DFT results

## AgPt3 (C2/m)
r2SCAN results
average DOS within approximately ±0.4 eV of the Fermi level: 1.008 states/eV per atom